Calculated properties

With HSE, we obtain for ordered Mg0.5Zn0.5Se (Pna21) an atomic volume of 24.8 A^3/atom.